Task: estimate the PET-MAD-S 1.6 (machine-learned potential) result for Cs2SCl4Br2 [I4/mmm].
Answer: cell volume per atom 31.8 Å3/atom